First-principles data

Task: estimate the r²SCAN result for KVO3 in Pbcm.
Answer: high-frequency dielectric constant ε_∞ 3.15